Within PBEsol, Mo_4 cluster on monolayer MoSe2 (most stable configuration found, no reaction with the surface) (remark: the same calculation in r2SCAN+rVV10 missed its lab check; rests on an intact structure that is metastable against reacting with the surface) is found to have a cluster binding energy per atom vs. separated adatoms on the surface (positive = bound) of 2.68 eV, an E_detach (one atom to an isolated adatom) of 4.05 eV, a formation energy per atom with respect to bulk metal of 3.17 eV, an Eb/n relative to isolated gas-phase atoms (positive = bound) of 3.95 eV and an energy to split into supported clusters of 2 and 2 atoms of 3.82 eV.

Within PBEsol, a 5-atom Co cluster on bare β-Mo2N(001) (most stable configuration found, no reaction with the surface) (remark: the same calculation in r2SCAN+rVV10 missed its lab check; rests on an intact structure that is metastable against reacting with the surface) is found to have a cluster binding energy per atom vs. separated adatoms on the surface (positive = bound) of 0.20 eV, an E_detach (one atom to an isolated adatom) of -0.02 eV, a formation energy per atom with respect to bulk metal of 0.91 eV, an Eb/n relative to isolated gas-phase atoms (positive = bound) of 4.91 eV and an energy to split into supported clusters of 3 and 2 atoms of 0.28 eV.